DFT results

* Tl3Ge in P63/mmc, on the lattice of Tl3Pb: DFT (LDA) average nearest-neighbour interatomic distance 3.295 angstrom, avg. NN distance at the Ge site (12 neighbors) 3.373 angstrom
* NiPtFeCo in Pmmm, orthorhombic: SevenNet-l3i5 (machine-learned potential) (remark: without LO-TO splitting) highest phonon wavenumber at q = 0 (without LO–TO splitting) 256 cm-1
* TaCrErO6 in C2, monoclinic: PBE+U heat of formation -3.13 eV atom⁻¹
* In2AlGaS6 in R3: PBE+D3(BJ) hole effective mass (harmonic mean over directions) 0.656 m_e
* SnPd6GeSi in P-6, hexagonal: MACE-MPA-0 (machine-learned potential) single-crystal elastic constant C44 58.22 GPa, isotropic Poisson ratio (VRH) 0.373, aggregate compressional wave velocity V_P 4.342 km s⁻¹, v_t (polycrystal) 1.955 km s⁻¹, elastic Debye temperature θ_D 261.1 K
* 3C-carborundum in F-43m, cubic, under biaxial strain of +1% in the (111) plane: GW (G₀W₀@PBE) computed smallest direct gap 5.461 eV; vs experimental value: unstrained SiC (3C, F-43m): smallest direct gap = 6.0 eV (298 K)
* ordered Hf0.25Zr0.25Ti0.5S2 in P3m1, trigonal, +4.5% biaxial (0001) strain at constant perpendicular cell length: PBE+D3(BJ) computed electronic band gap 0.16 eV
* ScGe2SbTe5 in P3m1, trigonal, under biaxial strain of +1.5% in the (0001) plane: HSEsol computed smallest direct gap 0.643 eV